DFT results

According to r²SCAN+rVV10//rev-vdW-DF2, N2H4 adsorbed on Mo(110) (remark: the same calculation in rev-vdW-DF2 missed its lab check on binding energies) has a harmonic ΔG_ads at 200 °C, 10 Pa of -0.59 eV, a harmonic ΔG_ads at 300 °C, 10 Pa of -0.33 eV and a harmonic ΔG_ads at 400 °C, 10 Pa of -0.08 eV.